Calculated properties

α-quartz SiO2 (P3221), Al on Si's site next to Ga on Si's site, in its lowest form at each charge; r2SCAN (remark: the pair may not be bound; not checked against measurements); transition level above valence band (-1/-2): 2.52 eV; pressure coefficient of the transition level's height above the valence band (-1/-2): -9 meV/GPa; pressure coefficient of the transition level's depth below the conduction band (-1/-2): 102 meV/GPa
Si$_{0.5}$Ge$_{0.5}$(100)(2×1) surface with one chlorine atom bonded to each end of every dimer, C atom (in C8H24HfN4; bonded to 3 H and N; C-N 1.44 Å; one of 6 alike) of reacted Hf(NMe2)4 (turned into C8H24ClHfN4 (with Cl from the slab, on Si)), θ = 0.82 nm⁻²; r2SCAN on r2SCAN+rVV10 geometries (remark: one random arrangement of the alloy; other products may be lower); Bader charge of C (ground state): 0.42 e; Bader charge of C (with the core hole, counting its charge): -0.71 e; adsorbate's gain of Bader electrons with the core hole (which overstates the charge transfer): 0.12; range of the initial-state C 1s shifts over the like atoms (highest less lowest): 0.55 eV
single Sb adatom on the Mg(0001) surface; transition-state theory on r2SCAN+rVV10 (remark: this method missed its lab check on barriers); rate per path of hopping in the easiest direction (25 °C): 2.2e+10 s⁻¹; rate per path of hopping in the easiest direction (100 °C): 5.5e+10 s⁻¹
a-SiOₓ (x = 1.75, Si$_{40}$O$_{70}$ model), reaction Si-Si + HBr → Si-Br + H-Si of one molecule with one Si-Si bond, scission of a representative 2.32 Å Si–Si bond, attacked end attached to 3 O and 1 Si, leaving end to 2 O and 2 Si at 106°, 106° and 117° relative to the scissile bond; transition-state theory on r2SCAN+rVV10 (remark: not checked against measurements; the glass is a bond-switching model; other bonds change too; no tunnelling or back reaction); log10 of the prefactor in s⁻¹ (including the zero-point term, 25 °C): 13.1; log10 of the rate constant in s⁻¹ (once the molecule is beside the bond, 400 °C): 5.0; log10 of the rate per bond in s⁻¹ (in equilibrium with the gas at 1 bar, 400 °C): -16.3; log10 of the prefactor in s⁻¹ (including the zero-point term, 400 °C): 12.8; log10 of the rate constant in s⁻¹ (once the molecule is beside the bond, 900 °C): 8.2; log10 of the rate per bond in s⁻¹ (in equilibrium with the gas at 1 bar, 900 °C): -7.1
molybdenum monophosphide (MoP) (#187), Cr on the Mo site (Cr$_{Mo}$); r2SCAN (remark: not checked against measurements); solution energy (against bulk Cr and bulk Mo): 0.88 eV
perovskite cell of 8 SrTiO$_3$ units with co-substitution of 2 Sr by Bi and 2 Ti by Sc, single quasirandom configuration, fully relaxed at zero pressure; HSE06 on r2SCAN+rVV10 geometries (remark: not checked against measurements); energy relative to 0.75 perovskite SrTiO3 + 0.25 perovskite BiScO3: 84.8 meV per formula unit
rhombohedral YOF (R-3m), Sc on Y's site; r2SCAN; unpaired electrons (charge 0): 0.0; unpaired electrons (charge -1): 1; unpaired electrons (charge -2): 0.0; local moment on the Sc atom (charge -1, in its PAW sphere): 0.29 μB
wurtzite aluminium nitride, Ca–Mg defect pair (Ca$_{Al}$–Mg$_{Al}$), charge -1, spin 1/2, about Cs symmetry, nucleus: Al with 4 N at 1.87 to 1.90 Å, 4.5 Å from the atom with the most spin, mean of 2 alike; PBEsol on HSE06 geometries; quadrupole coupling eQVzz/h of ²⁷Al: 2.24 MHz; net spin on the atom (in its Voronoi cell): 0.005 electrons
bare InAs(110) surface, surface As atom (bonded to 3 In, and to Hf of the adsorbate; 0.2 Å below the adsorbate-free surface's top heavy atom) beside the adsorbed product of the step Hf(NMe2)4 → Hf(NMe2)3* + NMe2*, θ = 0.64 nm⁻²; r2SCAN ΔSCF on r2SCAN+rVV10 geometries (remark: its lab check passed, but had no case like this; the product may have lower forms); core-level As 3d5/2 binding-energy shift (relative to the substrate's own line): -0.04 eV; initial-state part of the As 3d5/2 shift (relative to the substrate's own line): -0.22 eV; final-state (screening) part of the As 3d5/2 shift (relative to the substrate's own line): 0.18 eV
the reaction Ir(C2H4)2(acac)* → Ir(C2H4)(acac)* + C2H4* on Ir(111) precovered with 5.0 C2H5 per nm², 1.61 nm² cell, acac: acetylacetonate; optB88-vdW//rev-vdW-DF2 (remark: the same calculation in rev-vdW-DF2 missed its lab check on clean surfaces' barriers; any barrier to entering the layer is left out; DFT didn't follow the whole path); energy of the transition state relative to the gas-phase reactant: 1.00 eV
nickel monoaluminide (NiAl) (#221), freestanding nanowire (growth direction [110], diameter 1.94 nm), modeled as a periodic Al$_{51}$Ni$_{51}$ cell of 102 atoms; RPBE on rescaled r2SCAN geometries (remark: not checked against measurements); excess energy over the bulk crystal (0 K): 0.286 eV/atom; excess energy per nominal surface area (0 K): 1.83 J/m²
P42/nmc tetragonal ZrO$_2$ containing 3.12% magnesium and 3.12% tungsten on the metal sites, fully relaxed, single Zr$_{30}$MgWO$_{64}$ SQS; LDA (remark: not checked against measurements); longest edge of the pseudocubic cell: 5.108 Å
rutile titanium(IV) oxide (#136), Mn on the Ti site (Mn$_{Ti}$), spin state with total moment 4 μB for defect charge -1 and 5 μB for defect charge -2; r2SCAN (remark: depends on the cell's size; this method missed its lab check); transition level above valence band (-1/-2): 1.91 eV; transition level below conduction band (-1/-2): 0.31 eV
alpha-Ga2O3 (R-3c), interstitial Ag, with the pure elements as reservoirs; HSE06 (remark: a lower state may be missing; the guest may have taken a host atom's site; not checked against measurements); formation energy with Fermi level at valence band top (charge +4): -0.50 eV
RuCl4 on Al-terminated RuAl(100) with 14.9 preadsorbed Al atoms per nm², 1.07 nm² surface supercell; optB88-vdW//rev-vdW-DF2 (remark: the same calculation in rev-vdW-DF2 missed its lab check on clean surfaces; an adsorbed state may be short-lived; the layer is metastable); adsorption energy (negative if bound): -5.86 eV; change in adsorption energy from the clean surface (positive if weaker): 1.08 eV
titanium (Ti) (#194), open [1-100] step on the (0001) surface, 1 ML high, unreconstructed; RPBE on rescaled PBEsol geometries (remark: the same calculation in r2SCAN+rVV10 missed its lab check); ratio of step energies (this one's per length to that of the close-packed steps (A and B in turn)): 1.23; step formation energy per length (extrapolated to an isolated step from terraces 2.9 to 8.0 Å wide): 79.8 meV/Å
In-Ga-Zn oxide (amorphous, 2:1:3 metal atomic ratio), In atom (bonded to 4 O and 1 H; to 4 O without the defect; 1.96 Å from the defect) at interstitial H (charge -1; as H on metal; nearest metals In at 1.9 Å, In at 2.0 Å, In at 3.0 Å, Zn at 3.5 Å and Zn at 3.6 Å); LAK on r2SCAN geometries (remark: such values missed their lab check, which had only other elements; a learned potential made the glass; usually not the lowest form at this charge; includes a lasting rearrangement of the glass); quadrupole coupling C_Q of ¹¹⁵In: -174 MHz
elemental silicon-I, Au–S defect pair (Au$_{Si}$–S$_{Si}$), charge 0, spin 1/2, about Cs symmetry, nucleus: Si with 4 Si at 2.32 to 2.36 Å, 3.83 Å from the atom with the most spin, mean of 2 alike; PBEsol on HSE06 geometries; net spin on the atom (in its Voronoi cell): 0.018 electrons
β-trisilicon tetranitride (#176), vanadium on the Si site, q = +1; r2SCAN; on-site force constant of V (softest direction): 33.9 eV/Å²; on-site force constant of V (intermediate direction): 39.7 eV/Å²; on-site force constant of V (stiffest direction): 46.5 eV/Å²
C interstitial near the interface of SiO$_2$ on both c-plane faces of 4H-SiC (model no. 3), depth 1.5 Å in 4H-SiC, interface 1, (0001) Si-face 4H-SiC against SiO$_2$, 2 C + 1 Si coordinated (charge +2), 1 C + 3 Si coordinated (charge -2); HSE06 (remark: one site in one model; its depth differs with its charge); net spin moment (charge state -1): 1 μB; length of the C atom's shortest bond, to C (charge state -1): 1.483 Å; intrinsic atomic orbital (IAO) charge of the C atom (charge state -1): -0.70 e; largest Hirshfeld spin of one atom, on C (charge state -1): 0.51 μB
pre-reaction complex for the gas-phase abstraction reaction Hf(CH$_3$O)$_4$ + OH → Hf(CH$_3$O)$_3$(HCHO) + H$_2$O, doublet spin state; ωB97M-V//ωB97X-D3(BJ) (remark: not checked against measurements); enthalpy at 298 K relative to the separated reactants: -96.4 kJ/mol
OSG (SiCOH) with one methyl group per Si atom (modeled as Si$_{22}$C$_{22}$O$_{33}$H$_{66}$), reaction Si-CH3 + CH3OH → Si-OCH3 + CH4 of one molecule with one Si-CH3 bond, attack at the Si of one SiO2C2 unit, 1.86 Å bond taken as typical, leaving C attached to 3 H and 1 Si at 110°, 111° and 112° to this bond; rev-vdW-DF2 on r2SCAN+rVV10 geometries (remark: not checked against measurements; the glass is a bond-switching model); energy of the molecule beside the bond before it reacts (relative to the free gas and the empty glass): -0.24 eV
iridium(IV) oxide (IrO$_2$) (#136), Mn on the Ir site (Mn$_{Ir}$), chemical potentials bounded by the elemental phases or spontaneous vacancy formation, competing compounds not considered; PBEsol on r2SCAN geometries (remark: not checked against measurements); solution energy (Ir-rich, Mn from bulk Mn): -2.41 eV; solution energy (O-rich, Mn from bulk Mn): -5.07 eV
thermal ALD of Mo5Si3 on Si-terminated Mo5Si3(110) from MoH2Cp2, then SiH2I2, doses: 10 Pa for 2 s then 100 Pa for 10 s, with 5 s purges; a mean-field microkinetic model on optB88-vdW//rev-vdW-DF2 (worse than guessing on published processes) (remark: this model missed its lab check; the model has no sink for the precursor's carbon, so any that stays limits growth; some by-products' volatility is assumed; no growth of Mo5Si3, with solid SiC favoured; that may be false, as this functional puts deposition too far uphill); net Mo growth per cycle (100 °C): 0.00 atoms/nm²; net Si growth per cycle (100 °C): 0.00 atoms/nm²; net Mo growth per cycle (200 °C): 0.00 atoms/nm²; net Si growth per cycle (200 °C): 0.00 atoms/nm²; net Mo growth per cycle (300 °C): 0.00 atoms/nm²; net Si growth per cycle (300 °C): 0.00 atoms/nm²